We ran DFT (PBEsol) on Ga5P2AsSb2 (space group Cm) (-4.5% uniaxial strain along [001]) and found that its maximum distance from Ga to its first-shell neighbors is 2.630 angstrom and its mean transverse strain ε_trans is 0.983 %. When the indium gallium oxide InGaO3 (space group Cm) (ε_biax = +1.5% in the (100) plane) is calculated with DFT (PBE), the maximum distance from Ga to its first-shell neighbors is 2.148 angstrom and the perpendicular strain ε_⊥ along the (100) normal is -2.397 %.